- FeSc7Cl12 (No. 148): r2SCAN shifted to the HSE06 gap absorption threshold for vertical transitions at α = 10 μm⁻¹ 2.12 eV
- C16H19ClO2S (No. 2): r2SCAN+rVV10 shifted to the HSE06 gap absorption threshold for vertical transitions at α = 10 μm⁻¹ 4.96 eV
- C8H8Ag2N4O5S (P-1): r2SCAN+rVV10 shifted to the HSE06 gap absorption threshold for vertical transitions at α = 10 μm⁻¹ 3.97 eV
- Tl2TmNpSe4 (No. 10): r2SCAN+rVV10 shifted to the HSE06 gap (remark: 4f levels left out) absorption threshold for vertical transitions at α = 10 μm⁻¹ 2.52 eV
- Rb2CuVCl6 (No. 164): r2SCAN+U+rVV10 shifted to the HSE06 gap absorption threshold for vertical transitions at α = 10 μm⁻¹ 1.87 eV
- C20H15ClN2O (No. 2): r2SCAN+rVV10 shifted to the HSE06 gap absorption threshold for vertical transitions at α = 10 μm⁻¹ 3.06 eV
- Ho2Cu(SO4)2(TeO3)2 (P-1): r2SCAN shifted to the HSE06 gap (remark: 4f levels left out) absorption threshold for vertical transitions at α = 10 μm⁻¹ 6.55 eV
- Sr6Fe(CN2)2N3 (P21212): r2SCAN shifted to the HSE06 gap absorption threshold for vertical transitions at α = 10 μm⁻¹ 2.12 eV